Calculated properties

According to DFT (r2SCAN), S_C-Be_Si in 4H-CSi (energetically preferred configuration in each charge state) (remark: not checked against measurements) has an algebraically smallest eigenvalue of P_ij, the elastic dipole tensor, in the 0 charge state (positive if the crystal expands) of 8.9 eV, a median of the three elastic dipole tensor eigenvalues for the defect with charge 0 (positive when the crystal tends to expand) of 9.9 eV and a largest principal value of the elastic dipole tensor in charge state 0 (positive for lattice expansion) of 10.0 eV.
At the r2SCAN+rVV10 level, the etch step (*Ge)3GeF + H2O(g) + H2O(g) → (*Ge)3Ge(OH) + HF(g) + H2O(g) (H2O replacing F, with a second H2O as the proton's relay) on Ge(111) capped by a monolayer of F, one on each topmost Ge (1.25 nm² supercell) shows a ZPVE correction to the activation barrier from the adsorbed state of -0.04 eV, a ZPE correction to the transition-state energy (vs. separated reactants) of 0.17 eV, a zero-point correction to the joint adsorption energy of both molecules before they react of 0.20 eV and a ΔE_ZPE for the reaction, from isolated reactants to isolated products of -0.02 eV.
According to RPBE on r2SCAN geometries, Bi on Rh's site in RhAl (Pm-3m) (rich limits set by the pure elements or spontaneous vacancies, ignoring other compounds) (remark: not checked against measurements; may not be converged with the cell's size) has a heat of solution of bulk bismuth at the Rh-rich limit of 5.92 eV and a heat of solution of bulk bismuth at the Al-rich limit of 4.33 eV.
At the rev-vdW-DF2 level, N,N-dimethyltrimethylsilylamine on a bare ZrN(100) slab (molecular adsorption, coverage 0.73 nm⁻²) shows a length of the shortest adsorbate-to-surface N-Zr bond of 2.63 Å.
According to ωB97M-V with measured sublimation enthalpies and rev-vdW-DF2's formation energy of the solid, the reaction 2 Ni(iPr-dad)2(g) + 6 Al(CH3)3(g) → Ni2Al3(s) + 3 AlH(CH3)2(g) + 12 CH3CCH(g) + 8 HCN(g) + 41/2 H2(g) (iPr-dad: 1,4-diisopropyl-1,4-diazabutadiene) (remark: this method missed its lab check) has a heat of reaction at 298 K (ΔH) of 36.14 eV.
According to HSE06 on r2SCAN geometries, an O atom (bonded to 3 In and 1 Ga; 2.56 Å from the defect) at an O vacancy (charge +2; the missing O was bonded to 3 In and 1 Ga; nearest metals In at 2.2 Å, In at 2.3 Å, Ga at 2.4 Å, In at 2.5 Å and In at 3.3 Å) in amorphous multicomponent oxide with In, Ga and Zn cations in a mole ratio of 2:1:1 (remark: such values missed their lab check; a learned potential made the glass) has a C_Q(¹⁷O) of 3.42 MHz.
At the r2SCAN on HSE06 geometries level, Ga_In-Ga_In in bixbyite In2O3 (Ia-3, No. 206) (charge +1, spin 1/2, on the In site with 6 O at a mean 2.18 Å and the In site with 6 O at a mean 2.19 Å, about C1 symmetry, nucleus: In with 6 O at 2.13 to 2.27 Å, 4.78 Å from the atom with the most spin) (remark: the isotropic part lacks core polarization) shows an isotropic part of the ¹¹⁵In hyperfine interaction of -55.9 MHz and a ¹¹⁵In anisotropic HF coupling A_aniso (A∥ = A_iso + 2A_aniso) of 2.13 MHz.
At the r2SCAN+rVV10 level, the reaction Cl(g) + H* → HCl(g) (abstraction by a radical) at a surface C atom on (000-1)-oriented 4H-SiC with its surface capped by H atoms (cell area 0.98 nm²) (remark: a state is metallic, and so sensitive to the k-mesh; the surface has already gained unpaired spins) shows a zero-point energy correction to the adsorption energy before reaction of 0.00 eV.
At the HSE06 on r2SCAN+rVV10 geometries level, wurtzite ZnO with Li on 8.33% of the cation sites and B on 8.33% of the cation sites (stress-free, one quasi-random Zn40Li4B4O48 cell, uniform polarization reversal through the layered hexagonal structure) (remark: not checked against measurements) shows a switching barrier E_b of 170.7 meV per formula unit.
According to rev-vdW-DF2//r2SCAN+rVV10, the reaction HBr(g) → HBr(surface, split or whole) on initially bare GaN(10-10), after adsorbing 2.0 HBr per nm² (0.99 nm² cell) (remark: not checked against measurements) has a mean energy of reaction for building up this coverage from zero of -3.19 eV and an average reaction energy from 1.0 per nm² to this coverage of -3.37 eV.
According to hybrid DFT (HSE06), interstitial Cu in rock-salt PbSe (Fm-3m) (remark: a lower state may be missing; this method missed its lab check) has a highest stable charge q of 1 e and a lowest stable net charge of 0.00 e.
According to optB88-vdW//rev-vdW-DF2, CH3CH2I adsorbed on Cl-precovered Ir(111) with 7.8 Cl atoms per nm² (supercell area of 1.03 nm²) (remark: the same calculation in rev-vdW-DF2 missed its lab check on clean surfaces; the search may have missed a lower arrangement of the layer) has an adsorption energy E_ads (negative = bound) of -0.54 eV and a change in adsorbate binding energy from the clean surface (positive = weakened, negative = strengthened) of 0.59 eV.
At the optB86b-vdW on r2SCAN geometries level, vacancy-mediated nickel diffusion in tetragonal Al3Ru2 (I4/mmm, No. 139) (substitutional on the Al site, paired with V_Al) (remark: not checked against measurements) shows a vacancy–solute binding energy, positive for attraction of 0.08 eV.
According to ωB97M-V/SMD//B3LYP-D4, OH⁻/N(CH3)4⁺ etching of the Si-H bond of SiF3-H in water (reactants plus 3 explicit H2O, preformed etchant complex conc. 1 M, associative mechanism) (remark: this method missed its lab check; in ωB97M-V/SMD it lies below a neighboring minimum, so is no barrier from that side) has a Gibbs energy of the Si–O bond-forming transition state (TS2) at 25 °C measured from the reactants at infinite separation of -51.8 kJ mol⁻¹.
According to hybrid DFT (HSE06), H_i-Mg_Al in wurtzite AlN (charge +1, spin 1/2, about Cs symmetry, nucleus: N with 3 Al at 1.85 to 1.88 Å and 1 Mg at 1.98 Å, 3.29 Å from the atom with the most spin, mean of 2 alike) has an integrated p spin density inside the atomic PAW sphere of 0.043 electrons.
At the PBEsol on HSE06 geometries level, an N vacancy with added Cl (charge 0; 1.9 Å into the amorphous SiO2 from the interface; nearest its centre are Cl at 0.0 Å, Si at 2.1 Å and Si at 2.2 Å) in a stack of SiO2 on the Si3N4 substrate (remark: atoms' shifts narrowly missed their lab check; one small model of the interface; atoms move off their sites) shows a defect-induced O 1s BE shift in the initial-state approximation (one atom, 3.5 Å from the defect center) of 0.45 eV, a defect-induced chemical shift of the silicon 2p binding energy (initial state, one atom, lower-valued of 2 environments at 3.5 Å from the defect centre) of -0.28 eV, a defect-induced Si 2p core-level binding energy shift (initial-state approximation, single atom at 3.5 Å from the defect centre, higher-valued of 2 groups there) of 0.35 eV and a defect-induced Si 2p BE shift in the initial-state approximation (one atom, 3.6 Å from the defect center) of 0.39 eV.
According to HSE06 on r2SCAN geometries, an In atom (bonded to 5 O; 3.95 Å from the defect) at interstitial H (charge +1; as a hydroxyl; nearest metals Ga at 2.4 Å, Ga at 2.4 Å, In at 2.8 Å, In at 2.9 Å and Ga at 3.0 Å) in amorphous In-Ga oxide (In:Ga = 1:1) (remark: such values missed their lab check, which had only other elements; a learned potential made the glass; includes a lasting rearrangement of the glass; the sign means little, as η is near 1) has a C_Q (e²qQ/h) of ¹¹⁵In of -201 MHz.
According to ωB97M-V/SMD//B3LYP-D4 with no outer waters, aqueous [Co(H3SiO4)(OH)(H2O)4]⁺ (octahedral, singlet, ligand bound by 1 O, protonated at O ×3; ligand, in any protonation state: silicate) has a Co-O(ligand) bond order (Wiberg) of 0.48, a Co–OH Wiberg bond index of 0.55, a lowest Co–H2O bond order (Wiberg) of 0.25 and a maximum Co–OH₂ Wiberg bond index of 0.34.
According to DFT (r2SCAN), the point defect C_O in ferroelectric orthorhombic HfO2 (3-fold Hf-coordinated O site, mean distance 2.10 Å, total magnetic moment 0 μB for q = 0 and 1 μB for q = -1, metastable configuration for q = -1) (remark: a lower electronic state was found; one vibration describes it poorly; such values missed their lab check) has a mean number of phonons emitted (Huang–Rhys factor) on relaxing in charge state 0 from the charge -1 geometry of 23, an effective phonon energy at charge 0, 0/-1 configuration coordinate of 42 meV, an effective phonon energy at charge -1, 0/-1 configuration coordinate of 33 meV and a PL FWHM (0 K, hole capture, initial charge -1) of 0.39 eV.
At the LAK on r2SCAN geometries level, an O atom (bonded to 1 In and 2 Ga; 3.43 Å from the defect) at interstitial H (charge -1; as H on metal; nearest metals Ga at 1.7 Å, Ga at 1.8 Å, Ga at 2.7 Å, Ga at 3.2 Å and Ga at 3.2 Å) in a-InGaO (In:Ga = 1:5) (remark: such values missed their lab check; a learned potential made the glass; usually not the lowest form at this charge) shows a C_Q(¹⁷O) of 4.64 MHz.
At the optB88-vdW//rev-vdW-DF2 level, the step CH3N(CH2)CH2* → CH3NCH2* + CH2* on the θ phase of CuAl2, (101) facet, Al/Cu-terminated (remark: the same calculation in rev-vdW-DF2 missed its lab check) shows an activation energy from the adsorbed reactant of 1.11 eV.
According to ωB97X-D3(BJ), gaseous MoO(CH2SiH2CH2SiH2F)F3 has a net dipole moment of 3.57 D.
At the r2SCAN-D4/SMD//B3LYP-D4 level, the Si(CH3)(OH)2-NHSiH3 + HF2⁻ + NH4⁺ reaction (aqueous, Si-N cleavage, SiCN cluster model) (3 extra explicit H2O, [preassociated etchant] = 1 M, associative alternative to the lowest-energy path found) (remark: this method missed its lab check; ωB97M-V's Si-N barriers are far below those from measured etch rates) shows a ΔG‡ at 25 °C (maximum rise in G from the reactants or any prior minimum) of 60.0 kJ mol⁻¹.
At the r2SCAN+rVV10 level, a single W atom adsorbed on a pseudomorphic Pt bilayer on Ru(0001) (remark: this method missed its lab check on metal adatoms; probably depends on the cell's size; the added element's arrangement is assumed; one such structure, met by chance) shows an adsorption energy referenced to the free atom, for the incorporated or reconstructed state of -6.233 eV.